WC predicts that the La-Ni-Pd-Au compound La₂Ni₃PdAu₃ (space group Cm, no. 8) (remark: doubtful: it includes the strain energy of another functional's geometry) has an alloy formation enthalpy from the Fmmm parent compounds La₂Ni₃Pd₄ and La₂Ni₃Au₄ of -8.948 meV/atom.